Calculated properties

[r2SCAN+rVV10] amorphous SiO2 surface with an OH density of 4.1 nm⁻², etch step (*O)SiF3 + HF(g) + NH3(g) → *OH + NH3(g) + SiF4(g) (HF breaking the last Si-O back bond, with NH3 as the proton's relay; once the site has reacted with 1 HF), site with one Si atom initially bonded to three F (1.56, 1.57, 1.57 Å) and one O (1.59 Å), 1.45 nm² surface cell (remark: a proton is already shared or passed in the adsorbed state; one patch of a glass that a learned potential made; one site of one small amorphous model; the surface is metastable, as it has a lower form): zero-point correction to the co-adsorption energy of both molecules before reaction = 0.19 eV